InGaZnO₄ in the amorphous phase, O atom (bonded to 1 In, 1 Ga and 1 Zn; 3.93 Å from the defect) at an O vacancy (charge +2; the missing O was bonded to 1 In and 2 Ga; nearest metals In at 2.1 Å, Ga at 2.6 Å, Ga at 2.7 Å, Ga at 2.8 Å and Zn at 3.0 Å) by DFT (r2SCAN) (remark: not checked against measurements; a learned potential made the glass; includes a lasting rearrangement of the glass; without the cell's charged background, about 0.2 eV higher per unit of positive charge; with the core hole its sign may differ) → O 1s BE shift (initial state only) vs. mean O BE of the defect-free film -0.18 eV, initial-state O 1s core-level shift (CLS) from the same atom's binding energy in the pristine structure 0.07 eV